First-principles data

A complex of an oxygen monovacancy and arsenic replacing germanium in rutile germanium oxide [P4$_{2}$/mnm] (charge -1, atom: Ge with 5 O at 1.91 to 1.96 Å, 1.8 Å from the defect) was studied in r2SCAN ΔSCF (remark: such values missed their lab check), where its Ge 2p core-level shift relative to the perfect crystal equals -1.30 eV, its initial-state contribution to the Ge 2p core-level shift relative to the perfect crystal equals -0.59 eV and its final-state contribution to the Ge 2p core-level shift relative to the perfect crystal equals -0.71 eV.
Within r2SCAN ΔSCF on HSE06 geometries, a Ge atom (bonded to 3 Si at 2.38 to 2.44 Å; 2.1 Å from the defect's centre; 3.1 Å into the Si0.75Ge0.25 from the Si0.75Ge0.25/SiO2 interface at the channel's upper face) at a Si vacancy (charge -2; 1.7 Å into the Si0.75Ge0.25 from the Si0.75Ge0.25/SiO2 interface at the channel's upper face) in a stack of HfO$_{2}$/SiO$_{2}$/Si$_{0.75}$Ge$_{0.25}$(001) (channel strained to Si) (remark: atoms' shifts narrowly missed their lab check; one small model of the interface; the alloy is an ordered stand-in; atoms move off their sites) is found to have a Ge 2p core-level shift (CLS) from the mean binding energy inside the Si$_{0.75}$Ge$_{0.25}$ in the absence of the defect of -1.38 eV.